DFT results

| Formula | Symmetry | Functional | Bare intraband plasma frequency ħω_p [eV] | Minimum unscreened plasma energy over polarizations [eV] | Lowest plasmon excitation energy [eV] | Plasmonic FOM (−Re ε/Im ε) at 633 nm | Percentage of solar radiation absorbed by an opaque slab [%] | VLT (10 nm film) [%] |
|---|---|---|---|---|---|---|---|---|
| Ca3Pd2Sn3 | C2/m | r²SCAN | 3.99 | 3.49 | 11.80 | 0.52 | 40 | 38 |